formula, symmetry, case, method, remark, result
CaGaO4B, No. 37, Si_Ga, r2SCAN with HSE06 band edges, -, "PL FWHM (300 K, hole capture, initial charge 0) 0.97 eV"
α-Tb2S3, -, S_i, HSE06 hybrid DFT, 4f levels left out, (2+/0) CTL above the VBM 0.75 eV; (2+/0) CTL below the CBM 0.58 eV